AgCuAl (space group P21/m), (010) surface, 4.4 Å film
functional: GGA-PBEsol
surface energy γ: 1.13 J/m²

KNaGe$_2$As$_2$ (space group P3m1, no. 156), (11$\bar{2}$0) slab, film 5.7 angstroms in thickness
functional: HSE03
CBM depth below vacuum: 2.39 eV